Calculated properties

crystal	case	method	remark	result
InP(110) (initially clean) + 6.1 HBr(ads) per nm²	reaction HBr(g) → HBr(surface, split or whole), simulation cell with a 1.47 nm² cross-section parallel to the surface	r2SCAN+rVV10	this method missed its lab check on metals; a rebuilt layer, which a real surface needn't reach	mean ΔE_rxn from zero up to this coverage -1.51 eV; ΔE_r averaged over the coverage interval starting at 4.1 nm⁻² and ending at this coverage -0.66 eV
SiBrCl3 adsorbed on the (131) surface of C54-phase TiSi2 with mixed Si/Ti termination (lattice parameters a < b < c)	-	optB88-vdW//rev-vdW-DF2	the same calculation in rev-vdW-DF2 missed its lab check on binding energies	harmonic free energy of adsorption at 10 Pa and 200 °C 0.21 eV; harmonic free energy of adsorption at 10 Pa and 300 °C 0.45 eV; harmonic free energy of adsorption at 10 Pa and 400 °C 0.69 eV